compound & space group & case & theory & calculated band-gap energy [eV] \\
\hline
AuKS2 & P4/mbm, tetragonal & - & DFT-r2SCAN & 1.26 \\
GaCdCuS3 & Cm, monoclinic & - & HISS & 2.03 \\
Sb2Se2Te & R3m, rhombohedral & +1% uniaxial strain along [0001] & r2SCAN+D3(BJ) & 0.57 \\
CaGeIn4S8 & R3m & - & TM & 0.00 \\